Within Meep, on r2SCAN+U with the gap of HSE06, Mn3Ca2O8 (C2/m, No. 12) (gap: HSE06, wavelength: 331, period: 100, width: 30, height: 150) is found to have a wire-grid extinction ratio (ER) at λ = 331 nm of 1.6 dB and a wire-grid transmission for the passed polarisation at 331 nm of 94 %.